DFT results

1. m-ZrO2, Al–N complex (AlZr–NO), charge +3, spin 1/2, on the O site with 3 Zr at a mean 2.09 Å, about C1 symmetry, nucleus: O with 1 Al at 1.84 Å and 3 Zr at 2.21 to 2.28 Å, 2.63 Å from the atom with the most spin: PBEsol on HSE06 geometries isotropic hyperfine parameter a for ¹⁷O -2.16 MHz, ¹⁷O dipolar hyperfine coupling T (A∥ = a_iso + 2T) -2.35 MHz, net spin within the atom's Voronoi cell 0.014 electrons
2. alpha-Al2O3, Sc incorporated on the Al sublattice (ScAl), charge +1, spin 1/2, about C1 symmetry, nucleus: O with 3 Al at 1.86 to 2.01 Å, with the most spin: r2SCAN on HSE06 geometries (remark: in a test radical the isotropic part was over 25% off the all-electron value) isotropic hyperfine parameter a for ¹⁷O -70.2 MHz, ¹⁷O dipolar hyperfine coupling T (A∥ = a_iso + 2T) -81.8 MHz
3. HfO2 (Pca21, #29), F–Ti complex (FO–TiHf), charge -1, spin 1, on the O site with 3 Hf at a mean 2.10 Å, about C1 symmetry, nucleus: O with 3 Hf at 2.09 to 2.18 Å and 1 Ti at 2.23 Å, 2.23 Å from the atom with the most spin: DD-PBE0 on HSE06 geometries (remark: the electron may be partly the host's own) isotropic hyperfine parameter a for ¹⁷O 1.05 MHz, ¹⁷O dipolar hyperfine coupling T (A∥ = a_iso + 2T) 0.88 MHz, ¹⁷O quadrupole coupling constant -1.22 MHz, net spin within the atom's Voronoi cell 0.037 electrons
4. ordered Hf0.5Zr0.5O2 (Pc, #7), Y incorporated on the Zr sublattice (YZr), polar orthorhombic phase, Hf and Zr in alternate (001) planes, charge +1, spin 1, about C1 symmetry, nucleus: O with 1 Zr at 2.13 Å, 1 Hf at 2.19 Å and 1 Y at 2.38 Å, with the most spin: DD-PBE0 on HSE06 geometries (remark: a lower, rearranged state exists) isotropic hyperfine parameter a for ¹⁷O -20.4 MHz, ¹⁷O dipolar hyperfine coupling T (A∥ = a_iso + 2T) -57.9 MHz, ¹⁷O quadrupole coupling constant -13.2 MHz, net spin within the atom's Voronoi cell 0.768 electrons
5. cubic Y2O3 (Ia-3), N on O's site next to a vacancy of O, charge +2, spin 1/2, about C1 symmetry, nucleus: O with 4 Y at 2.24 to 2.34 Å, 2.89 Å from the atom with the most spin: r2SCAN on HSE06 geometries (remark: in a test radical the isotropic part was over 25% off the all-electron value) isotropic hyperfine parameter a for ¹⁷O -8.98 MHz, ¹⁷O dipolar hyperfine coupling T (A∥ = a_iso + 2T) -6.99 MHz
6. beta-Ga2O3 (C2/m, #12), Fe–Mg complex (FeGa–MgGa), charge -1, spin 5/2, on the Ga site with 6 O at a mean 2.00 Å and the Ga site with 6 O at a mean 2.00 Å, about C1 symmetry, nucleus: O with 2 Ga at 1.84 to 1.97 Å, 1 Fe at 2.07 Å and 1 Mg at 2.14 Å, 2.07 Å from the atom with the most spin: r2SCAN on HSE06 geometries (remark: in a test radical the isotropic part was over 25% off the all-electron value) isotropic hyperfine parameter a for ¹⁷O -12.7 MHz, ¹⁷O dipolar hyperfine coupling T (A∥ = a_iso + 2T) -2.71 MHz
7. periclase (MgO), N–Na complex (NO–NaMg), charge +3, spin 1/2, about C1 symmetry, nucleus: O with 5 Mg at 2.02 to 2.14 Å and 1 Na at 2.27 Å, 2.47 Å from the atom with the most spin: hybrid DFT (HSE06) isotropic hyperfine parameter a for ¹⁷O -13.6 MHz, ¹⁷O dipolar hyperfine coupling T (A∥ = a_iso + 2T) -11.6 MHz, ¹⁷O quadrupole coupling constant 1.22 MHz, EFG asymmetry (V_xx − V_yy)/V_zz 0.52, net spin within the atom's Voronoi cell 0.067 electrons, s contribution to the site's PAW-sphere spin magnetisation 0.002 electrons